Computed values

Task: estimate the RPBE result for the (210) surface of Pt-Ga compound Pt$_2$Ga in #62.
Answer: DFT (RPBE) adsorption energy for H* -0.37 eV, *CH$_3$ adsorption energy ΔE from RPBE 0.62 eV and RPBE adsorption energy of H relative to that of CH$_3$ -1.00 eV

Q: What does RPBE give for the (110) surface of Pd2ZnSi in Fm-3m?
A: The DFT (RPBE) adsorption energy for H* is 0.01 eV, the *CO adsorption energy ΔE from RPBE is -0.76 eV and the RPBE adsorption energy of H relative to that of CO is 0.77 eV.

Task: estimate the RPBE result for the (10$\bar{1}$0) surface of niggliite (PtSn).
Answer: DFT (RPBE) adsorption energy for H* -0.06 eV

Task: estimate the RPBE result for the (001) surface of bismuth cobalt iridium selenide Bi$_2$CoIrSe$_2$ in #19.
Answer: DFT (RPBE) adsorption energy for H* 0.00 eV

Q: What does RPBE give for the (100) surface of cobalt tantalum telluride CoTaTe$_2$ in #14?
A: The DFT (RPBE) adsorption energy for H* is 0.36 eV.

Q: What does RPBE give for the (001) surface of tantalum nitride Ta$_4$N$_5$ in #87?
A: The DFT (RPBE) adsorption energy for H* is -0.11 eV.

Task: estimate the RPBE result for the (0001) surface of Co-Ru compound Co$_3$Ru in #187.
Answer: DFT (RPBE) adsorption energy for H* -0.43 eV, *CO adsorption energy ΔE from RPBE -1.59 eV and RPBE adsorption energy of H relative to that of CO 1.17 eV

Task: estimate the RPBE result for the (001) surface of Mn-Pd-Pb compound Mn$_3$Pd$_6$Pb in #12.
Answer: DFT (RPBE) adsorption energy for H* -0.21 eV

Task: estimate the RPBE result for the (0001) surface of LiPd2ScTe2 in R-3m.
Answer: DFT (RPBE) adsorption energy for H* 0.22 eV

Task: estimate the RPBE result for the (001) surface of Ir-Zn-Al compound Ir$_6$ZnAl$_5$ in #71.
Answer: DFT (RPBE) adsorption energy for H* -0.52 eV, *OH adsorption energy ΔE from RPBE -0.07 eV and RPBE adsorption energy of H relative to that of OH -0.45 eV

Q: What does RPBE give for the (0001) surface of BiNb2S4 in R-3m?
A: The DFT (RPBE) adsorption energy for H* is 0.18 eV.

Q: What does RPBE give for the Ni-Rh-Ga-Al compound Ni$_4$RhGaAl$_4$ in #160 (remark: relaxed again to a volume 10% larger than its try's)?
A: The DFT (RPBE) adsorption energy for H* is -0.19 eV.

Task: estimate the RPBE result for the (010) surface of Al$_4$BeIr$_5$PtZn in #44.
Answer: DFT (RPBE) adsorption energy for H* -0.57 eV, *OH adsorption energy ΔE from RPBE -0.42 eV and RPBE adsorption energy of H relative to that of OH -0.15 eV

Q: What does RPBE give for the (100) surface of Ta-Ru compound TaRu in #10 (slab: large)?
A: The DFT (RPBE) adsorption energy for H* is -0.68 eV.

Q: What does RPBE give for the (11$\bar{2}$0) surface of cobalt nickel aluminum silicide Co$_3$NiAl$_2$Si$_4$ in #156 (slab: large)?
A: The DFT (RPBE) adsorption energy for H* is -0.31 eV, the DFT (RPBE) adsorption energy for N* is 0.09 eV and the hydrogen adsorption energy minus nitrogen adsorption energy calculated with the RPBE functional is -0.40 eV.

Task: estimate the RPBE result for the (001) surface of TaMnGa4Al2 in P4/nmm.
Answer: DFT (RPBE) adsorption energy for H* -0.17 eV